DFT results

amorphous mixed oxide of indium, gallium and zinc in the atomic proportions 1:1:2, O atom (of a hydroxyl; neighbours In at 2.18 Å (which has 6 O), In at 2.19 Å (6 O); H at 0.970 Å; 0.97 Å from the defect) at interstitial H (charge +1; as a hydroxyl; nearest metals In at 2.7 Å, In at 2.8 Å, Zn at 2.9 Å, Zn at 2.9 Å and Ga at 3.1 Å), 1 eV broadening, energy scale calibrated to ZnO's measured peak
functional: LAK with a full core hole on r2SCAN geometries
remark: not checked against measurements; a learned potential made the glass
O K-edge XAS peak cross-section (1st of 3 peaks): 1.29 Mb
O K-edge XAS intensity at the top of peak 2 of 3 (as a cross section): 0.90 Mb
O K-edge XANES intensity at the top of peak 3 of 3 (as a cross section): 0.47 Mb

amorphous mixed oxide of indium, gallium and zinc in the atomic proportions 3:2:1, O atom (neighbours Ga at 1.83 Å (which has 4 O), Zn at 1.94 Å (4 O), In at 2.35 Å (6 O), In at 2.50 Å (6 O); 2.53 Å from the defect) at an O vacancy (charge +2; the missing O was bonded to 2 In and 1 Ga; nearest metals Ga at 2.3 Å, In at 2.5 Å, In at 2.6 Å, Zn at 2.9 Å and In at 3.1 Å), 1 eV broadening, energy scale calibrated to ZnO's measured peak
functional: LAK with a full core hole on r2SCAN geometries
remark: not checked against measurements; a learned potential made the glass
O K-edge XAS peak cross-section (1st of 2 peaks): 1.10 Mb
O K-edge XAS intensity at the top of peak 2 of 2 (as a cross section): 0.44 Mb

amorphous indium zinc oxide with an atomic In:Zn ratio of 5:1, O atom (neighbours In at 2.14 Å (which has 6 O), In at 2.14 Å (5 O), Zn at 2.15 Å (5 O), In at 2.25 Å (6 O)), defect-free, quenched sample 6, 1 eV broadening, energy scale calibrated to ZnO's measured peak
functional: r2SCAN with half a core hole
remark: not checked against measurements; a learned potential made the glass
O K-edge XAS peak cross-section (1st of 2 peaks): 1.08 Mb
O K-edge XAS intensity at the top of peak 2 of 2 (as a cross section): 0.92 Mb

amorphous Ga-Zn oxide (Ga:Zn = 5:1), O atom (neighbours Ga at 1.80 Å (which has 4 O), Ga at 1.82 Å (5 O), Zn at 2.09 Å (5 O); 3.04 Å from the defect) at an O vacancy (charge +2; the missing O was bonded to 3 Ga; nearest metals Ga at 2.6 Å, Ga at 2.7 Å, Ga at 2.8 Å, Ga at 3.0 Å and Ga at 3.4 Å), 1 eV broadening, energy scale calibrated to ZnO's measured peak
functional: r2SCAN with a full core hole
remark: not checked against measurements; a learned potential made the glass
O K-edge XAS peak cross-section (1st of 2 peaks): 1.06 Mb
O K-edge XAS intensity at the top of peak 2 of 2 (as a cross section): 0.84 Mb

amorphous mixed oxide of indium, gallium and zinc in the atomic proportions 10:1:1, O atom (neighbours Ga at 2.03 Å (which has 5 O), In at 2.11 Å (6 O), In at 2.16 Å (6 O)), defect-free, quenched sample 6, rearranged to a lower form, 1 eV broadening, energy scale calibrated to ZnO's measured peak
functional: r2SCAN with half a core hole
remark: not checked against measurements; a learned potential made the glass
O K-edge XAS peak cross-section (1st of 5 peaks): 1.18 Mb
O K-edge XAS intensity at the top of peak 2 of 5 (as a cross section): 0.83 Mb
O K-edge XANES intensity at the top of peak 3 of 5 (as a cross section): 0.61 Mb
O K-edge NEXAFS peak height (absolute cross section, 4th of 5 peaks): 0.61 Mb
O K-edge NEXAFS peak height (absolute cross section, 5th of 5 peaks): 0.51 Mb

amorphous In-Ga-Zn oxide (In:Ga:Zn = 2:3:1), O atom (neighbours Ga at 1.86 Å (which has 4 O), Zn at 1.91 Å (4 O), In at 2.11 Å (5 O)), defect-free, quenched sample 7, 1 eV broadening, energy scale calibrated to ZnO's measured peak
functional: r2SCAN with half a core hole
remark: not checked against measurements; a learned potential made the glass
O K-edge XAS peak cross-section (1st of 3 peaks): 1.03 Mb
O K-edge XAS intensity at the top of peak 2 of 3 (as a cross section): 1.16 Mb
O K-edge XANES intensity at the top of peak 3 of 3 (as a cross section): 0.53 Mb

amorphous gallium zinc oxide with an atomic Ga:Zn ratio of 2:1, O atom (neighbours Zn at 1.87 Å (which has 4 O), Ga at 1.88 Å (5 O), Zn at 1.95 Å (4 O)), defect-free, quenched sample 8, 1 eV broadening, energy scale calibrated to ZnO's measured peak
functional: r2SCAN with a full core hole
remark: not checked against measurements; a learned potential made the glass
O K-edge XAS peak cross-section (1st of 3 peaks): 1.16 Mb
O K-edge XAS intensity at the top of peak 2 of 3 (as a cross section): 0.64 Mb
O K-edge XANES intensity at the top of peak 3 of 3 (as a cross section): 0.39 Mb

non-crystalline In2O3, O atom (neighbours In at 2.11 Å (which has 6 O), In at 2.11 Å (6 O), In at 2.27 Å (6 O), In at 2.64 Å (6 O)), defect-free, quenched sample 5, 1 eV broadening, energy scale calibrated to ZnO's measured peak
functional: r2SCAN with a full core hole
remark: not checked against measurements; a learned potential made the glass
O K-edge XAS peak cross-section (1st of 4 peaks): 1.20 Mb
O K-edge XAS intensity at the top of peak 2 of 4 (as a cross section): 0.58 Mb
O K-edge XANES intensity at the top of peak 3 of 4 (as a cross section): 0.74 Mb
O K-edge NEXAFS peak height (absolute cross section, 4th of 4 peaks): 0.32 Mb

amorphous In-Ga oxide (In:Ga = 1:5), O atom (neighbours Ga at 1.86 Å (which has 4 O), Ga at 1.91 Å (5 O), In at 2.14 Å (6 O); 3.73 Å from the defect) at an O vacancy (charge +2; the missing O was bonded to 1 In and 2 Ga; nearest metals Ga at 2.5 Å, In at 2.7 Å, In at 3.4 Å, Ga at 3.6 Å and Ga at 3.7 Å), 1 eV broadening, energy scale calibrated to ZnO's measured peak
functional: r2SCAN with half a core hole
remark: not checked against measurements; a learned potential made the glass; includes a lasting rearrangement of the glass
O K-edge XAS peak cross-section (1st of 3 peaks): 0.86 Mb
O K-edge XAS intensity at the top of peak 2 of 3 (as a cross section): 0.92 Mb
O K-edge XANES intensity at the top of peak 3 of 3 (as a cross section): 1.12 Mb

amorphous mixed oxide of indium, gallium and zinc in the atomic proportions 1:4:1, O atom (neighbours Ga at 1.81 Å (which has 4 O), Ga at 1.89 Å (6 O), Zn at 2.05 Å (5 O)), defect-free, quenched sample 8, 1 eV broadening, energy scale calibrated to ZnO's measured peak
functional: r2SCAN with a full core hole
remark: not checked against measurements; a learned potential made the glass
O K-edge XAS peak cross-section (1st of 3 peaks): 1.22 Mb
O K-edge XAS intensity at the top of peak 2 of 3 (as a cross section): 0.72 Mb
O K-edge XANES intensity at the top of peak 3 of 3 (as a cross section): 0.50 Mb

amorphous mixed oxide of indium, gallium and zinc in the atomic proportions 3:1:1, O atom (neighbours Zn at 2.01 Å (which has 5 O), Zn at 2.07 Å (4 O), In at 2.11 Å (5 O), Zn at 2.13 Å (5 O)), defect-free, quenched sample 8, 1 eV broadening, energy scale calibrated to ZnO's measured peak
functional: r2SCAN with half a core hole
remark: not checked against measurements; a learned potential made the glass
O K-edge XAS peak cross-section (1st of 4 peaks): 1.15 Mb
O K-edge XAS intensity at the top of peak 2 of 4 (as a cross section): 0.78 Mb
O K-edge XANES intensity at the top of peak 3 of 4 (as a cross section): 0.51 Mb
O K-edge NEXAFS peak height (absolute cross section, 4th of 4 peaks): 0.53 Mb

amorphous indium gallium oxide with an atomic In:Ga ratio of 3:1, O atom (neighbours In at 2.06 Å (which has 5 O), In at 2.14 Å (5 O), In at 2.14 Å (5 O)), defect-free, quenched sample 8, 1 eV broadening, energy scale calibrated to ZnO's measured peak
functional: r2SCAN with a full core hole
remark: not checked against measurements; a learned potential made the glass
O K-edge XAS peak cross-section (1st of 5 peaks): 0.93 Mb
O K-edge XAS intensity at the top of peak 2 of 5 (as a cross section): 0.66 Mb
O K-edge XANES intensity at the top of peak 3 of 5 (as a cross section): 0.81 Mb
O K-edge NEXAFS peak height (absolute cross section, 4th of 5 peaks): 0.39 Mb
O K-edge NEXAFS peak height (absolute cross section, 5th of 5 peaks): 0.39 Mb